DFT results

With rev-vdW-DF2, we obtain for Al(C2H5)3 adsorbed on Al-terminated γ-TiAl(110) precovered with 3.7 N(CH3)2 per nm² (1.37 nm² of surface per periodic cell) (remark: this method missed its lab check on clean surfaces; it may split as it lands) a chemisorption or physisorption energy (negative if bound) of -0.63 eV.